Calculated properties

PBEsol run on orthorhombic Ba2Au4AgZn3 (C222) finished: DOS within ~0.4 eV of EF = 0.412 states/eV per atom
PBEsol run on (1 0 0)-oriented tetragonal Cs3Ag2Cl3Br2 surface (I4/mmm), 7.7 Å film finished: surface energy = 0.16 J m⁻²
r²SCAN run on rhombohedral Ti3NiS6 (R-3), Pt incorporated on the Ti sublattice (site 2 of 2), 8.33% Pt finished: DOS within ~0.4 eV of EF = 0.490 states/eV per atom
LDA run on monoclinic Sc4Te3S9 (Cm) (remark: doubtful: it includes the strain energy of another functional's geometry) finished: mixing enthalpy with respect to Cmcm ScTe3 and Cmcm ScS3 = -31.66 meV per atom
vdW-DF2 run on MgCu9In2 (C2/m), neutral C interstitial, 36-atom cell finished: DOS within ~0.4 eV of EF = 0.324 states/eV per atom
r²SCAN run on HfTaCr (Imma) finished: unit-cell parameter a = 5.002 angstrom, lattice parameter b = 5.695 angstrom, lattice constant c = 7.192 angstrom, ρ = 13.34 g cm⁻³, average nearest-neighbor distance ⟨dNN⟩ = 2.686 angstrom, avg. distance from Hf to its 12 NNs = 2.860 angstrom
HSEsol run on (1 1 0)-oriented monoclinic Sr4Cu2Al3 surface (C2/m), 7.8 Å film finished: DOS within ~0.2 eV of EF = 0.664 states/eV per atom
SOGGA run on Co5B2P (Fmmm) finished: total spin moment ms of the cell = 5.198 Bohr magnetons, largest local magnetic moment (spin contribution) = 0.396 Bohr magnetons
r²SCAN run on monoclinic Pd8Ag5Au (C2/m) finished: calculated Eg = 0.00 eV
PBEsol run on tetragonal MnNi2Al3 (P4/mmm) finished: DOS within ~0.4 eV of EF = 0.481 states/eV per atom, spin polarization around the Fermi energy = -15.94 %, largest local magnetic moment (spin contribution) = 2.075 Bohr magnetons
PBEsol run on cubic SrSnF6 (Fm-3m) finished: E_form = -3.08 eV atom⁻¹
PBEsol run on Hf2Co2In, (100)-cut slab, about 7 Å thick (on the ordered crystal's own axes) finished: unit-cell parameter a = 3.206 angstrom, lattice parameter b = 7.093 angstrom, average nearest-neighbor distance ⟨dNN⟩ = 2.553 angstrom, vertical distance between the top and bottom atoms = 5.580 angstrom
HSE06 run on (11-20)-oriented hexagonal Rb3OI surface (P63/mmc), 11.6 Å film finished: ionisation energy = 2.38 eV
PBEsol run on L10 VIr (P4/mmm), Na substituting for V, 1 in 16 finished: unit-cell parameter a = 2.737 angstrom, lattice constant c = 3.622 angstrom, mean distance between the dopant and its 12 nearest neighbours = 2.752 angstrom, change in average atomic volume = 0.855 %
GAM run on Sc5Cu4Al, (101)-cut slab, about 13 Å thick ({510} on the underlying cubic axes), with Ag for the outermost Cu finished: DOS within ~0.2 eV of EF = 1.011 states/eV per atom, spin polarization around the Fermi energy = 2.63 %, largest local magnetic moment (spin contribution) = 0.164 Bohr magnetons
HSE06 run on (1 1 0)-oriented tetragonal Pb4SnSeTe4 surface (I4mm), 6.4 Å film finished: average nearest-neighbor distance ⟨dNN⟩ = 2.946 angstrom, slab thickness between the outermost nuclei = 3.266 angstrom, smallest interatomic separation = 2.783 angstrom
HSE12 run on tetragonal Ti3IrCo2 (P4/mmm) finished: calculated Eg = 0.00 eV
HSE06 run on MnFe2B (I-4), (100) surface, 8.3 Å film finished: net spin moment = 2.28 Bohr magnetons per atom
PBEsol run on (0001)-oriented rhombohedral Ni3AuBi8 surface (R-3), 7.5 Å film (remark: doubtful: the cells may differ in a second way, such as a distortion that only some of them made, so their differences needn't come from the stated change) finished: surface energy = 0.79 J m⁻²
r2SCAN+D3(BJ) run on Zr4ZnInC2 (P-6m2), (11-20) surface, 5.0 Å film finished: surface energy = 2.22 J m⁻²
r²SCAN run on (10-10)-oriented hexagonal Ti2Mn3Si surface (P63/mmc), 8.2 Å film (remark: doubtful) finished: surface energy = 2.07 J m⁻²
rev-vdW-DF2 run on cubic NaAu3TiTe4 (P-43m), neutral Na-on-Au antisite, 36-atom cell, from the pure elements (remark: doubtful: it includes the strain energy of another functional's geometry) finished: formation energy = -1.01 eV
vdW-DF-C09 run on monoclinic Cs2Tl3Br5 (C2/m), neutral Tl vacancy defect (6-fold site), 30-atom cell, from the pure elements (remark: doubtful: it includes the strain energy of another functional's geometry) finished: formation energy = 2.50 eV
HSE06 run on orthorhombic InCuHfSe3 (Cmcm), neutral Cu-on-Hf antisite, 36-atom cell (remark: doubtful) finished: total spin moment ms of the cell = 0.494 Bohr magnetons, largest local magnetic moment (spin contribution) = 0.048 Bohr magnetons
r²SCAN run on RbNa2Au3Bi2 (R-3m), Cs substituting for Rb, 1 in 4 (remark: doubtful: the k-mesh, or the interpolation on it, may be too coarse) finished: unit-cell parameter a = 5.871 angstrom, lattice constant c = 23.93 angstrom, mean distance between the dopant and its 18 nearest neighbours = 4.098 angstrom, change in average atomic volume = 2.080 %
TASK run on rhombohedral Sr2SbBr (R-3m), neutral Sb vacancy defect, 28-atom cell (remark: doubtful) finished: total spin moment ms of the cell = 1.001 Bohr magnetons
PBEsol run on (0 1 0)-oriented orthorhombic Y4ZnGa3 surface (Imm2), 10.7 Å film finished: surface energy = 1.38 J m⁻²
TM run on (11-20)-oriented hexagonal ZrAuIn surface (P63mc), 6.9 Å film finished: work function = 4.47 eV
r²SCAN run on In6Al7 (R-3m) finished: atomic volume = 20.9 A^3/atom
HSE12 run on (10-10)-oriented hexagonal Sc6IrSb2 surface (P-62m), 6.6 Å film (remark: doubtful: it includes the strain energy of another functional's geometry) finished: surface energy = 0.99 J m⁻²
PBEsol run on (11-20)-oriented rhombohedral CuAlF6 surface (R-3), 4.8 Å film finished: calculated Eg = 0.77 eV
LDA run on orthorhombic Pb3SnSe3Te (Amm2), neutral Te vacancy defect, 32-atom cell finished: calculated energy gap between occupied and unoccupied states = 0.000 eV